Calculations on TaIrCoAl (space group R3m) with PBEsol+DMFT yield a largest paramagnetic-state d-shell local moment at long times of 1.602 Bohr magnetons and a max. instantaneous d moment of 1.887 Bohr magnetons.
Calculations on TaPt₅ (space group C2/m) with rVV10 yield a cell volume per atom of 16.4 A^3/atom.
Calculations on LaYPt₂ (space group Amm2) with optB88-vdW yield a cell volume per atom of 24.1 A^3/atom.
With PET-OMat-S+D3(BJ) (machine-learned potential), we obtain for Sr₂PtSe (space group R3̄m) (remark: without LO-TO splitting) an ω_max(Γ) of 167 1/cm.
With rev-vdW-DF2, we obtain for NaSrCdBi (space group F4̄3m) a cell volume per atom of 30.6 A^3/atom.
With optB86b-vdW, we obtain for ordered CsSnP₀.₅Sb₀.₅ (space group P3m1) an electron effective mass of 0.38 m0.
With r²SCAN, we obtain for Ta2WGeSi5 (space group C2) an EPC constant λ of 0.254 and an electron MFP at 300 K of 11.27 nm.
With PET-MAD-S 1.6+D3(BJ) (machine-learned potential), we obtain for LaFI₂ (space group P6₃/mmc) an elastic stiffness constant C44 of 6.64 GPa and a Poisson's ratio (Hill) of 0.289.
Calculations on YTiRuAg (space group P4mm) with PET-MAD-S 1.6 (machine-learned potential) yield a VRH shear modulus G of 45.77 GPa, a polycrystalline Young's modulus (Hill) of 118.9 GPa, an elastic stiffness constant C11 of 205.4 GPa, an elastic stiffness constant C12 of 47.66 GPa, an elastic stiffness constant C13 of 60.52 GPa and an elastic stiffness constant C33 of 145.7 GPa.
With GGA-PBEsol, we obtain for ordered Cs₀.₅RbK₀.₅S (space group P4̄m2) (+1.2% strain applied along the [100] axis) a minimum optical phonon frequency ω_min at the Γ point (imaginary modes negative) of 45.70 1/cm, an average ε∞ of 3.348 and a n∞ (orientational average) of 1.830.
Calculations on MnPtCoNi5 (space group P4/mmm) with HSE yield a formation enthalpy of -0.20 eV per atom.
With HSE, we obtain for LaAuS₃ (space group P2₁/m) a computed energy band gap of 1.82 eV.